First-principles data

formula, space group, method, atomic volume [Å³ per atom]
WBO4, No. 82, WC, 15.6